r²SCAN run on GeIrO4 in I41md finished: formation energy from the elements = -1.35 eV atom⁻¹
r²SCAN+rVV10 run on CaIn2P2 in P63/mmc finished: formation energy from the elements = -0.77 eV atom⁻¹
r²SCAN+rVV10 run on TiNbTe2Se2 in P2/m finished: formation energy from the elements = -0.90 eV atom⁻¹
r²SCAN+rVV10 run on chalcopyrite ZnSiN2 finished: formation energy from the elements = -1.02 eV atom⁻¹
r²SCAN run on Cs3CoF5 in P-43m finished: formation energy from the elements = -2.65 eV atom⁻¹
r²SCAN run on RbAgPO4 in Pccm finished: formation energy from the elements = -1.77 eV atom⁻¹
r²SCAN run on CaYTi2O6 in Imm2 finished: formation energy from the elements = -3.48 eV atom⁻¹
r²SCAN run on UTaCN in Pnma finished: formation energy from the elements = -1.10 eV atom⁻¹
r²SCAN run on Mg4Mn2As2Te3 in I-4m2 finished: formation energy from the elements = -0.81 eV atom⁻¹
r²SCAN run on LiZr2OsCu2 in P-3m1 finished: formation energy from the elements = -0.17 eV atom⁻¹
r²SCAN run on TlF3 in Fd-3m finished: formation energy from the elements = -1.94 eV atom⁻¹ [measured: TlF3 (Pnma): formation enthalpy -573.2 kJ/mol (298 K)]
GGA-PBE run on Fe2WO6 in I41/amd finished: formation energy from the elements = -1.65 eV atom⁻¹
r²SCAN run on LaMgAl in Pnma, spin-paired calculation finished: formation energy from the elements = -0.32 eV atom⁻¹
r²SCAN+rVV10 run on MnPO3F in P63mc finished: formation energy from the elements = -2.48 eV atom⁻¹
r²SCANh run on Li3Cu2O4 in C2/m finished: formation energy from the elements = -1.44 eV atom⁻¹
r²SCAN run on LiCuFeF6 in Pc finished: formation energy from the elements = -2.48 eV atom⁻¹